1. NiBaN (No. 63): r²SCAN magnetic moment per atom 0.0 μ_B/atom
2. Mo2K3O2Cl8 (No. 69): r2SCAN+U+rVV10 (remark: the magnetic order is undecided) magnetic moment per atom 0.0 μ_B/atom